Si(100)-(2×1), with one H on each dimer atom, carrying the product of MoOCl4 → MoOCl3* + Cl* (opening one of the surface's Si-Si bonds), H2 adsorbed, 1.18 nm² cell, gas at 10 Pa / transition-state theory on r²SCAN+rVV10 (remark: not checked against measurements; the precursor's own reaction is doubtful) / log10 of the equilibrium site occupancy (fraction of sites) by the intact molecule at 250 °C, neglecting reactions -7.8
TiN(100) (clean surface), reaction [C6H6N]* + Si2Cl6 → Cl* + [C6H6N]Si(SiCl3)Cl2 at a full inhibitor layer of aniline (bound by aniline → C6H6N* + ½ H2; 4.5 per nm²), 1.78 nm² cell, gas at 10 Pa / transition-state theory on rev-vdW-DF2//r²SCAN+rVV10 (remark: not checked against measurements; a higher saddle may lie on the way; its electronic state is in doubt; other bonds change too; with estimated vibrations) / log10(k_−1/s⁻¹) for the reverse step at 400 °C -9.1
clean (111) facet of Cu, reaction [C6H5S]* + Ru(tmm)(CO)3 → [C6H5S]Ru(tmm)(CO)2* + CO (Ru(tmm)(CO)3 = tricarbonyl(trimethylenemethane)ruthenium) at a full inhibitor layer of benzenethiol (bound by PhSH → C6H5S* + ½ H2; 5.4 per nm²), less one molecule per cell,, 1.48 nm² cell, gas at 10 Pa / transition-state theory on optB88-vdW//r²SCAN+rVV10 (remark: not checked against measurements; a lower path may exist; from a constrained structure, not a true saddle; with estimated vibrations) / log10 of the first-order rate constant for reaction of the adsorbed species, in s⁻¹, at 250 °C -33.0
amorphous HfO2 with 6.7 OH/nm², reaction O-H* + Hf(NMe2)4 → O-Hf(NMe2)3* + HNMe2 (Hf(NMe2)4 = tetrakis(dimethylamido)hafnium) at a full inhibitor layer of p-toluidine (bound by toluidine + OH* → C7H8N* + H2O; 4.2 per nm²), 1.19 nm² cell / ωB97M-V//r²SCAN+rVV10 (remark: not checked against measurements; from a constrained structure, not a true saddle; one patch of a glass that a learned potential made) / ΔE‡ relative to the separated reactants 4.94 eV / barrier height measured from the adsorbed state 5.71 eV / increase in TS energy caused by the inhibitor, relative to the uninhibited surface, each at its best site 7.07 eV
β-Si3N4(0001) with 6.0 OH and 6.0 NH per nm², carrying the product of O-H* + MoCp2H2 → O-MoH(C5H5)2* + H2, H2 adsorbed, 1.50 nm² cell / transition-state theory on HSE06-D3(BJ)//r²SCAN+rVV10 (remark: not checked against measurements; the slab has a lower form) / log10 of the molecular desorption rate constant in s⁻¹ at 150 °C 12.5 / log10 of the molecular desorption rate constant in s⁻¹ at 250 °C 12.5 / log10 of the molecular desorption rate constant in s⁻¹ at 350 °C 12.5 / log10 of the molecular desorption rate constant in s⁻¹ at 450 °C 12.5
clean (110) facet of W, HfCl4 adsorbed on a full inhibitor layer of butylsilane (bound by SiH3(nBu) → SiC4H11* + ½ H2; 4.7 per nm²), 1.48 nm² cell, gas at 10 Pa / transition-state theory on optB88-vdW//r²SCAN+rVV10 (remark: not checked against measurements; with estimated vibrations) / log10 of the equilibrium site occupancy (fraction of sites) by the intact molecule at 250 °C, neglecting reactions -8.8
amorphous WO3 with 4.1 OH per nm² (a model of tungsten's native oxide), carrying the product of MoF6 → MoF5* + F*, reaction MoF5* + H2 → MoHF4* + HF, 1.46 nm² cell, gas at 10 Pa / transition-state theory on ωB97M-V//r²SCAN+rVV10 (remark: not checked against measurements; a higher saddle may lie on the way; an unconfirmed saddle; one patch of a glass that a learned potential made; the precursor's own reaction is doubtful) / E_a(from adsorbed state, 250 °C) in the Arrhenius rate law 1.73 eV / log10 of the first-order rate constant for reaction of the adsorbed species, in s⁻¹, at 250 °C -6.1 / log10 of the reactive sticking probability at 250 °C -18.9
amorphous Al2O3 with 7.2 OH per nm², reaction O-[C5H10F3Si]* + MoO2Cl2 → O-MoO2Cl* + [C5H10F3Si]Cl at a full inhibitor layer of (dimethylamino)dimethyl(3,3,3-trifluoropropyl)silane (bound by SiMe2(C2H4CF3)(NMe2) + H* → SiC5H10F3* + C2H7N; 1.8 per nm²), less one molecule per cell,, 1.11 nm² cell / optB88-vdW//r²SCAN+rVV10 (remark: not checked against measurements; one patch of a glass that a learned potential made; the slab has a lower form) / ΔE‡ relative to the separated reactants 0.08 eV / barrier height measured from the adsorbed state 1.61 eV / reaction energy to the adsorbed products, relative to the separated reactants -1.07 eV / reaction energy including product desorption, relative to the separated reactants -0.23 eV